Computed values

| compound | space group | case | theory | result |
|---|---|---|---|---|
| tetragonal CaCo2P2 | I4/mmm | (100) facet, 7.6-Å-thick slab | GGA-PBEsol | mean density of states in a window of roughly ±0.2 eV centred on E_F 0.529 states/eV per atom; maximum atom-resolved spin moment 0.000 μ_B |
| Au (gold) | - | thin film exposing the (110) face, ca. 13 Å thick | r2SCAN meta-GGA | mean density of states in a window of roughly ±0.2 eV centred on E_F 0.276 states/eV per atom |
| hexagonal HfVN2 | P-6m2 | (11-20) facet, 5.3-Å-thick slab | r2SCAN meta-GGA | mean density of states in a window of roughly ±0.2 eV centred on E_F 0.466 states/eV per atom |
| WTe2 | Pmn21 | sheet, 3 layers | PBE+rVV10L | mean density of states in a window of roughly ±0.2 eV centred on E_F 0.213 states/eV per atom |
| Th2Al | - | thin film exposing the (101) face, ca. 9 Å thick | GGA-PBEsol | mean density of states in a window of roughly ±0.2 eV centred on E_F 1.205 states/eV per atom |
| hexagonal HfTaN2 | P-6m2 | (11-20) facet, 9.0-Å-thick slab | r2SCAN meta-GGA | mean density of states in a window of roughly ±0.2 eV centred on E_F 0.433 states/eV per atom |
| fluorite-type nickel disilicide | - | (111) facet, 15.7-Å-thick slab | DFT-LDA | mean density of states in a window of roughly ±0.2 eV centred on E_F 0.332 states/eV per atom |
| L10 AuCu | P4/mmm | (110) facet, 8.1-Å-thick slab | GGA-PBEsol | mean density of states in a window of roughly ±0.2 eV centred on E_F 0.318 states/eV per atom |
| hexagonal RuIr | P-6m2 | (11-20) facet, 6.8-Å-thick slab | GGA-PBEsol | mean density of states in a window of roughly ±0.2 eV centred on E_F 1.442 states/eV per atom |
| TiVSi4 | Amm2 | (010) surface, 5.2 Å film | GGA-PBE | mean density of states in a window of roughly ±0.2 eV centred on E_F 0.775 states/eV per atom |
| GeNiSi | - | (110) film, about 8 Å thick | AM05 | mean density of states in a window of roughly ±0.2 eV centred on E_F 0.284 states/eV per atom |
| rhombohedral ZrTiCS | R3m | (11-20) facet, 6.7-Å-thick slab | GGA-PBE | mean density of states in a window of roughly ±0.2 eV centred on E_F 0.584 states/eV per atom |